Calculated properties

formula, symmetry, case, method, result
ZnIn2SnP4, "I-42m, no. 121", -, "r²SCAN+rVV10, for its lowest face", E_surf 0.91 J/m^2; ionization potential of the surface 5.36 eV
HfW2O8, "C2/m, no. 12", -, optB86b-vdW, mean atomic volume 14.7 Å³ per atom
AlSiTe, R-3m, -, "r²SCAN, without spin-orbit coupling, over all directions", m_e* 0.70 m_0
PdSnS, "P2_13, no. 198", (100) surface, r²SCAN, ionization potential (IP) 5.13 eV